OFR2 predicts that orthorhombic Cs2HgBr (Cmcm) has a density of electronic states g(E) within roughly 0.2 eV on either side of the Fermi level of 0.494 states/eV per atom.
SCAN+rVV10 predicts that a thin (100)-oriented layer of MgScZr (~8 Å thick, outermost Mg replaced by Cd) has a density of electronic states g(E) within roughly 0.2 eV on either side of the Fermi level of 0.920 states/eV per atom.
PBEsol gives Sc3Cu2 (P4/mmm) a density of electronic states g(E) within roughly 0.2 eV on either side of the Fermi level of 0.980 states/eV per atom.
WC gives the (11-20) surface of YScPd2Ga2 (P-3m1) (6.6 Å film) a density of electronic states g(E) within roughly 0.2 eV on either side of the Fermi level of 0.956 states/eV per atom.
PBEsol gives the orthorhombic CoPd2 (001) surface (Immm) (film thickness 12.1 Å) a density of electronic states g(E) within roughly 0.2 eV on either side of the Fermi level of 1.096 states/eV per atom, a spin polarization around the Fermi energy of -75.03 % and a largest local magnetic moment (spin contribution) of 2.060 μ_B.
r2SCAN+rVV10 predicts that Sr2Ni2Sn2N (C2/m) has a density of electronic states g(E) within roughly 0.2 eV on either side of the Fermi level of 0.484 states/eV per atom.
PBEsol+SOC predicts that the (001) surface of TmAgSe2 (P212121) (6.8 Å film) has a density of electronic states g(E) within roughly 0.2 eV on either side of the Fermi level of 2.339 states/eV per atom, a largest local magnetic moment (spin contribution) of 1.328 μ_B and a magnitude of the largest atomic orbital magnetic moment of 2.289 μ_B.
mBEEF predicts that orthorhombic W5Ag (Cmmm) has a density of electronic states g(E) within roughly 0.2 eV on either side of the Fermi level of 0.863 states/eV per atom.
PBEsol gives the tetragonal MgZr2Mo (110) surface (P4/mmm) (film thickness 9.6 Å) a density of electronic states g(E) within roughly 0.2 eV on either side of the Fermi level of 1.113 states/eV per atom.
HISS gives monoclinic InGa3N3As (Cm) a density of electronic states g(E) within roughly 0.2 eV on either side of the Fermi level of 0.018 states/eV per atom.
optB88-vdW gives cubic TaMn (Pm-3m) a density of electronic states g(E) within roughly 0.2 eV on either side of the Fermi level of 0.266 states/eV per atom and an average Fermi velocity of 6.751 10⁵ m/s.
r2SCAN predicts that orthorhombic RuSn4 (Ccce) (remark: doubtful: this method may have relaxed the cell to another structure than the given one) has a density of electronic states g(E) within roughly 0.2 eV on either side of the Fermi level of 0.441 states/eV per atom.
r2SCAN predicts that the (010) surface of V2Pt3Pd (Cmmm) (11.4 Å film) has a density of electronic states g(E) within roughly 0.2 eV on either side of the Fermi level of 0.793 states/eV per atom, a spin polarization around the Fermi energy of 52.82 % and a largest local magnetic moment (spin contribution) of 2.092 μ_B.
HSE06 gives the (110) surface of ZrCo2Al (Fm-3m) (8.5 Å film) a density of electronic states g(E) within roughly 0.2 eV on either side of the Fermi level of 0.218 states/eV per atom, a spin polarization around the Fermi energy of 69.52 % and a largest local magnetic moment (spin contribution) of 1.541 μ_B.
HSE06 gives the orthorhombic Ca2ScO3 (001) surface (Immm) (film thickness 14.8 Å) a density of electronic states g(E) within roughly 0.2 eV on either side of the Fermi level of 0.217 states/eV per atom.
HSE06 gives the monoclinic La2Ni (110) surface (C2/m) (film thickness 3.5 Å) a density of electronic states g(E) within roughly 0.2 eV on either side of the Fermi level of 0.807 states/eV per atom.
PBEsol gives trigonal AgInTe2 (P3m1) a density of electronic states g(E) within roughly 0.2 eV on either side of the Fermi level of 0.180 states/eV per atom and an average Fermi velocity of 2.883 10⁵ m/s.
PBEsol gives the (101) surface of Pt3Ga (I4/mcm) (11.2 Å film) a density of electronic states g(E) within roughly 0.2 eV on either side of the Fermi level of 0.660 states/eV per atom.
LDA gives the tetragonal Cu3In (100) surface (I4/mmm) (film thickness 7.6 Å) (remark: doubtful) a density of electronic states g(E) within roughly 0.2 eV on either side of the Fermi level of 0.331 states/eV per atom.
HSE06 gives hexagonal Co2Ni2InSb (P-6m2) (remark: not the ground state) a density of electronic states g(E) within roughly 0.2 eV on either side of the Fermi level of 0.284 states/eV per atom, a spin polarization around the Fermi energy of -33.57 % and a largest local magnetic moment (spin contribution) of 1.818 μ_B.
HSE06 predicts that the orthorhombic LaNi2GeN (100) surface (Cmcm) (film thickness 7.3 Å) has a density of electronic states g(E) within roughly 0.2 eV on either side of the Fermi level of 0.243 states/eV per atom.
PBEsol gives a thin (101)-oriented layer of Ta4GeSi (~8 Å thick, outermost Ge replaced by Ti) a density of electronic states g(E) within roughly 0.2 eV on either side of the Fermi level of 0.737 states/eV per atom.
HSE06 predicts that the monoclinic Ba2InTe4 (100) surface (P21/m) (film thickness 7.8 Å) has a density of electronic states g(E) within roughly 0.2 eV on either side of the Fermi level of 0.077 states/eV per atom.
vdW-DF2 gives the (100) surface of Ru2Ir3Co2 (C2/m) (8.7 Å film) a density of electronic states g(E) within roughly 0.2 eV on either side of the Fermi level of 1.371 states/eV per atom, a spin polarization around the Fermi energy of -13.56 % and a largest local magnetic moment (spin contribution) of 1.688 μ_B.
AM05 predicts that the tetragonal Sc2RuIn (110) surface (P4/mmm) (film thickness 4.6 Å) has a density of electronic states g(E) within roughly 0.2 eV on either side of the Fermi level of 0.677 states/eV per atom.
r2SCAN predicts that the triclinic LaAu3As2 (100) surface (P-1) (film thickness 8.4 Å) has a density of electronic states g(E) within roughly 0.2 eV on either side of the Fermi level of 0.190 states/eV per atom.
LDA gives the orthorhombic WMo2Ge6 (010) surface (Immm) (film thickness 16.4 Å) a density of electronic states g(E) within roughly 0.2 eV on either side of the Fermi level of 0.577 states/eV per atom.
r2SCAN predicts that the orthorhombic WRuCu2Al6 (010) surface (Amm2) (film thickness 6.4 Å) (remark: doubtful) has a density of electronic states g(E) within roughly 0.2 eV on either side of the Fermi level of 0.411 states/eV per atom.
PBEsol predicts that tetragonal NiZnAs (P4/nmm) has a density of electronic states g(E) within roughly 0.2 eV on either side of the Fermi level of 0.444 states/eV per atom, a shear modulus (VRH average) of 47.54 GPa, a modulus of elasticity (Hill average) of 125.9 GPa, an elastic stiffness coefficient c11 of 181.3 GPa, an elastic stiffness coefficient c12 of 73.51 GPa and an elastic stiffness coefficient c13 of 84.51 GPa.
r2SCAN gives the orthorhombic La3Zn2Sn2 (010) surface (Immm) (film thickness 9.0 Å) a density of electronic states g(E) within roughly 0.2 eV on either side of the Fermi level of 0.915 states/eV per atom.
r2SCAN predicts that the tetragonal La9Ga4 (101) surface (I4/m) (film thickness 9.3 Å) has a density of electronic states g(E) within roughly 0.2 eV on either side of the Fermi level of 1.079 states/eV per atom.
rVV10 gives tetragonal Mg3RhAg2 (P4/mmm) a density of electronic states g(E) within roughly 0.2 eV on either side of the Fermi level of 0.297 states/eV per atom.